1. Ti₂C (dititanium carbide), (100) thin film, about 10 Å thick, with Ta for the outermost Ti: r2SCAN electronic density of states near the Fermi level (within about 0.2 eV) 0.665 states/eV per atom
2. HgPH₃ (P2₁/m, no. 11), two-dimensional structure, 2 layers: HSE06 EA 2.65 eV
3. Fe13Ir3 (P4/mmm), neutral Fe vacancy (site 2 of 4), 32-atom cell, Ir-rich: r2SCAN+rVV10 (remark: doubtful: it includes the strain energy of another functional's geometry) formation enthalpy 1.86 eV
4. Cs₂Cu₃HfF₁₂ (R3̄m, no. 166): PBEsol (remark: not the ground state; doubtful: the moment doesn't fit the electron count, so bands are partly filled on this k-mesh) theoretical maximum gap around the Fermi energy 2.326 eV, theoretical E_gap (HOMO-LUMO) 0.000 eV
5. CaLa₃Se₄ (Cmmm, no. 65), I dopant on a Se site (next to 2 Ca and 4 La), 1 in 16: r2SCAN electronic density of states near the Fermi level (within about 0.4 eV) 0.531 states/eV per atom
6. Co₂Pt₃Cu(101) slab (P4/mmm, no. 123), 5.2 Å film: r2SCAN workfunction 4.99 eV
7. PtCu₄(001) slab (I4/m, no. 87), 5.5 Å film: SOGGA specific surface energy 2.02 J/m2
8. Ta₃MoC₂ (P3m1, no. 156), N dopant on a C site (next to 3 Mo and 3 Ta), 1 in 8: r2SCAN cell parameter a 3.103 Å, lattice parameter c 9.680 Å, ⟨dNN⟩ (dopant site, 6-fold coordination) 2.158 Å, ΔV_atom/V_atom -0.320 %
9. Ni₂Ag₂Cu₂Al₉ (P3m1, no. 156), Mg dopant on a Cu site (site 2 of 2), 1 in 6: r2SCAN electronic density of states near the Fermi level (within about 0.4 eV) 0.235 states/eV per atom
10. RhPd(112̄0) slab (P3m1, no. 156), 8.1 Å film: PBEsol specific surface energy 2.32 J/m2
11. In₂Ga₃P₅(100) slab (I4̄m2, no. 119), 5.9 Å film: optB88-vdW (remark: doubtful: it includes the strain energy of another functional's geometry) specific surface energy 0.88 J/m2
12. Ti₄In₂C(001) slab (I4₁/amd, no. 141), 19.1 Å film: PET-OMat-S (machine-learned potential) specific surface energy 0.93 J/m2
13. LaY₂ScIn₄ (R3̄m, no. 166): PBEsol single-crystal elastic constant C33 123.2 GPa, single-crystal elastic constant C44 19.24 GPa, ν_VRH 0.340, longitudinal sound velocity vl (polycrystalline) 3.706 km s⁻¹, aggregate shear-wave velocity VS 1.825 km s⁻¹, Debye temperature derived from elastic moduli 206.8 K
14. Y₄Au₃Zn (P4/mmm, no. 123), neutral Zn monovacancy, 32-atom cell, from the pure elements: LDA (remark: doubtful: it includes the strain energy of another functional's geometry) formation enthalpy 1.39 eV
15. RbSnCl₂I (P2₁/m, no. 11): r2SCAN cell parameter a 6.339 Å, lattice parameter b 7.160 Å, lattice parameter c 8.364 Å, crystal density 3.610 g/cc, mean NN distance 2.763 Å, cell angle beta (conventional cell) 103.1 °
16. ScHfZr₂N₄ (P2/m, no. 10), neutral Hf-on-Sc antisite defect, 32-atom cell: r2SCAN electronic density of states near the Fermi level (within about 0.4 eV) 0.280 states/eV per atom
17. WPt₃ (Pmmn, no. 59): PBEsol volume 15.0 Å^3/atom
18. TiAu2Al (Fm-3m), Pt substituting for Au, 1 in 16: HSE06 electronic density of states near the Fermi level (within about 0.4 eV) 0.338 states/eV per atom
19. Nb₅Se₄ (I4/m, no. 87): r2SCAN electronic density of states near the Fermi level (within about 0.4 eV) 0.515 states/eV per atom
20. Ta₂NbMo₈(100) slab (C2/m, no. 12), 7.8 Å film: MVS theoretical band-gap energy 0.00 eV
21. Si6Ge5Sn (P-4m2), As substituting for Ge (site 3 of 3), 1 in 20: HSE06 energy of substitution 0.52 eV
22. Mn₃AlB₄ (Pmmm, no. 47), neutral Al-on-B antisite defect (3-fold site), 32-atom cell, from the pure elements: PET-OMat-S (machine-learned potential) formation enthalpy 4.02 eV
23. FePdPt₃ (P1̄, no. 2): r2SCAN formation enthalpy -0.22 eV atom⁻¹
24. ZnBi2F12, O substituting for F (site 2 of 6) in a sheet, 2.78% O: r2SCAN+D3(BJ) total spin moment ms of the cell 1 μB, max. atomic spin moment ms 0.893 μB
25. KGaSe₂(001) slab (C2/c, no. 15), 16.1 Å film: optB88-vdW EA 2.75 eV
26. orthorhombic CaZrO3 (Pnma), Ru substituting for Zr, 1 in 8: r2SCAN+D3(BJ)-ATM total spin moment ms of the cell 2 μB, max. atomic spin moment ms 1.266 μB
27. BaGdO₃(101̄0) slab (R3̄c, no. 167), 3.6 Å film: r2SCAN max. atomic spin moment ms 6.844 μB
28. V₃Te (Pm3̄n, no. 223), Se dopant on a Te site, 1 in 8: MS-B86bl (remark: doubtful: it includes the strain energy of another functional's geometry) energy of substitution 0.05 eV
29. Ba3Mg2 (P4/mmm), (101) surface, 8.4 Å film: HSE06 workfunction 2.62 eV
30. MnPdS₂(101̄0) slab (R3̄m, no. 166), 3.6 Å film: PBEsol specific surface energy 0.92 J/m2
31. Fe₄Co(101̄0) slab (P3̄m1, no. 164), 4.2 Å film: HSE06 net magnetization 2.67 μB per atom
32. ZrTiSe4 (P2/m), Mg substituting for Ti, 1 in 4: PBEsol electronic density of states near the Fermi level (within about 0.4 eV) 0.314 states/eV per atom